Simulation summary

crystal & space group & system & method & remark & net spin magnetisation per cell [μ_B] & maximum atom-resolved spin moment [μ_B] \\
\hline
InScZnO$_4$ & R3m & neutral interstitial fluorine atom (F$_\text{i}$), supercell size: 28 atoms & DFT-PBEsol & doubtful: the moment doesn't fit the electron count, so bands are partly filled on this k-mesh & 0.556 & 0.034 \\
Ga$_2$AlP$_2$As & P3m1 & substitutional carbon impurity at the arsenic site (CAs), 1 of 4 replaced & DFT-PBE & doubtful & 0.197 & 0.020 \\